Simulation summary

Formula, System, Method, Sm effective coordination number, Average bond length lav of Sm [Å], Hf effective coordination number, Average bond length lav of Hf [Å], O effective coordination number, Average bond length lav of O [Å]
antipolar Pbca-HfO2 with 12.5% of the host cations replaced by samarium and 3.12% of the oxygen sites left vacant to compensate, "fully relaxed, single Hf28Sm4O62 SQS", r²SCAN+rVV10, 7.0, 2.350, 6.5, 2.124, 3.3, 2.138